formula & system & method & remark & result \\
\hline
CH2CH* + O* → C2H2* + OH* on Mo(110) & - & harmonic transition-state theory on RPBE//rev-vdW-DF2 & a lower path, on which other bonds change too, may exist & log₁₀(k_1/s⁻¹), forward step, per site with θ = 1 for each adsorbed reactant, T = 200 °C -0.1; log₁₀(k_1/s⁻¹), forward step, per site with θ = 1 for each adsorbed reactant, T = 300 °C 2.2; log₁₀(k_1/s⁻¹), forward step, per site with θ = 1 for each adsorbed reactant, T = 400 °C 3.9; log10 of the reverse rate coefficient in s⁻¹ per surface site at 300 °C, for unit coverages of the reacting species 2.7 \\
CN* → C* + N* on Ru(0001) & - & harmonic transition-state theory on rev-vdW-DF2 & this method missed its lab check on barriers; the barrier may be too low, as DFT didn't follow the whole path & log10 k_f(200 °C) in s⁻¹ -1.4; log10 k_f(300 °C) in s⁻¹ 1.1; log10 k_f(400 °C) in s⁻¹ 2.8; log10 of the reverse rate coefficient in s⁻¹ per surface site at 300 °C, for unit coverages of the reacting species -6.6 \\
elementary step Mo(PF3)3* + * → Mo(PF3)2* + PF3* on tetragonal MoSi2(112) with Si termination & - & harmonic transition-state theory on rev-vdW-DF2 & this method missed its lab check on barriers & log10 k_f(200 °C) in s⁻¹ 4.8; log10 k_f(300 °C) in s⁻¹ 6.4; log10 k_f(400 °C) in s⁻¹ 7.5; log10 of the reverse rate coefficient in s⁻¹ per surface site at 300 °C, for unit coverages of the reacting species 7.8 \\
CH2CHCO* dissociation to CHCHCO* + H* at the (111) surface of rhodium & - & harmonic transition-state theory on RPBE//rev-vdW-DF2 & - & log10 k_f(200 °C) in s⁻¹ 7.4; log10 k_f(300 °C) in s⁻¹ 8.4; log10 k_f(400 °C) in s⁻¹ 9.1; log10 of the reverse rate coefficient in s⁻¹ per surface site at 300 °C, for unit coverages of the reacting species 8.2 \\
reaction Al(Me-amd)* → Al* + Me-amd* on Ir(111) & Me-amd: N,N'-dimethylacetamidinate & harmonic transition-state theory on optB88-vdW//rev-vdW-DF2 & the same calculation in rev-vdW-DF2 missed its lab check on barriers & log10 k_f(200 °C) in s⁻¹ 0.9; log10 k_f(300 °C) in s⁻¹ 2.5; log10 k_f(400 °C) in s⁻¹ 3.6; log10 of the reverse rate coefficient in s⁻¹ per surface site at 300 °C, for unit coverages of the reacting species 9.4 \\
the reaction CH2CHCH* → CH2CHC* + H* on Si-terminated PtSi(011) (axes b < a < c) & - & harmonic transition-state theory on RPBE//rev-vdW-DF2 & - & log10 k_f(200 °C) in s⁻¹ -11.2; log10 k_f(300 °C) in s⁻¹ -7.0; log10 k_f(400 °C) in s⁻¹ -4.0; log10 of the reverse rate coefficient in s⁻¹ per surface site at 300 °C, for unit coverages of the reacting species 2.6 \\
the reaction CHCHCO* → CCHCO* + H* on Ni(111) & - & harmonic transition-state theory on optB88-vdW//rev-vdW-DF2 & the same calculation in rev-vdW-DF2 missed its lab check on barriers & log10 k_f(200 °C) in s⁻¹ 6.4; log10 k_f(300 °C) in s⁻¹ 7.6; log10 k_f(400 °C) in s⁻¹ 8.5; log10 of the reverse rate coefficient in s⁻¹ per surface site at 300 °C, for unit coverages of the reacting species 8.0 \\
elementary step CH3CC* → CH3C* + C* on the Ru/Si-terminated (110) surface of RuSi in the CsCl structure & - & harmonic transition-state theory on r²SCAN+rVV10//rev-vdW-DF2 & the same calculation in rev-vdW-DF2 missed its lab check on barriers; a much lower path may exist & log10 k_f(200 °C) in s⁻¹ -4.0; log10 k_f(300 °C) in s⁻¹ -1.1; log10 k_f(400 °C) in s⁻¹ 0.9; log10 of the reverse rate coefficient in s⁻¹ per surface site at 300 °C, for unit coverages of the reacting species 3.8 \\
the reaction Al(acac)I* → Al(acac)* + I* on Al/Ir-terminated IrAl(110) & acac: acetylacetonate & harmonic transition-state theory on rev-vdW-DF2 & this method missed its lab check on barriers; DFT didn't follow the whole path & log10 k_f(200 °C) in s⁻¹ 12.2; log10 k_f(300 °C) in s⁻¹ 12.6; log10 k_f(400 °C) in s⁻¹ 12.9; log10 of the reverse rate coefficient in s⁻¹ per surface site at 300 °C, for unit coverages of the reacting species 8.1 \\
CH3CH2C* dissociation to CH3CHC* + H* over ε-TaN(10-11) with N termination & - & harmonic transition-state theory on rev-vdW-DF2 & this method missed its lab check on barriers; the barrier may be too low, as DFT didn't follow the whole path & log10 k_f(200 °C) in s⁻¹ 8.3; log10 k_f(300 °C) in s⁻¹ 9.1; log10 k_f(400 °C) in s⁻¹ 9.7; log10 of the reverse rate coefficient in s⁻¹ per surface site at 300 °C, for unit coverages of the reacting species 4.1 \\
the reaction MoO2(NH2)Br2* + H* → MoO2(NH2)Br* + HBr* on Mo/N-terminated β-Mo2N(001) & - & harmonic transition-state theory on rev-vdW-DF2 & this method missed its lab check on barriers; a much lower path may exist; only an estimate, as no saddle converged & log₁₀(k_1/s⁻¹), forward step, per site with θ = 1 for each adsorbed reactant, T = 200 °C -8.6; log₁₀(k_1/s⁻¹), forward step, per site with θ = 1 for each adsorbed reactant, T = 300 °C -5.1; log₁₀(k_1/s⁻¹), forward step, per site with θ = 1 for each adsorbed reactant, T = 400 °C -2.6; log10 of the reverse rate coefficient in s⁻¹ per surface site at 300 °C, for unit coverages of the reacting species 2.5 \\
the reaction AlBr2Cl* → AlBrCl* + Br* on Al-terminated γ-TiAl(110) & - & harmonic transition-state theory on RPBE//rev-vdW-DF2 & - & log10 k_f(200 °C) in s⁻¹ 11.2; log10 k_f(300 °C) in s⁻¹ 11.5; log10 k_f(400 °C) in s⁻¹ 11.6; log10 of the reverse rate coefficient in s⁻¹ per surface site at 300 °C, for unit coverages of the reacting species 11.1; log10 of the probability of reaction per surface impingement from the gas at 300 °C 0.0 \\